According to HSE06 at r2SCAN's lattice, a zirconium–silicon defect pair (Zr_{Hf}–Si_{Hf}) in HfO2 (space group Pca21) (charge 0, C1 symmetry, atom: the defect's Si, with 5 O as neighbours) has an Einstein frequency along the stiffest axis (all other atoms fixed) of 511 1/cm. At the PBEsol at r2SCAN's lattice level, an oxygen–oxygen defect pair (O_{C}–O_{C}) in C (space group Fd-3m) (charge -1, Cs but nearly C2h symmetry, atom: the defect's O with the shorter distance to its nearest C, with 2 C as neighbours) shows an Einstein frequency along the stiffest axis (all other atoms fixed) of 913 1/cm. According to r2SCAN, a sulfur–gallium defect pair (S_{C}–Ga_{Si}) in 4H-SiC (4H polytype, charge 0, Cs symmetry, atom: the defect's S, with 3 Si and 1 Ga as neighbours) has an Einstein frequency along the stiffest axis (all other atoms fixed) of 424 1/cm, a single-atom vibrational frequency along the axis of intermediate stiffness with all other atoms frozen of 407 1/cm and an Einstein wavenumber along the softest principal axis (all other atoms fixed) of 369 1/cm. At the HSE06 at r2SCAN's lattice level, a sulfur–carbon defect pair (S_{N}–C_{N}) in zincblende BN (charge 0, Cs symmetry, atom: the defect's C, with 4 B as neighbours) shows an Einstein frequency along the stiffest axis (all other atoms fixed) of 1038 1/cm.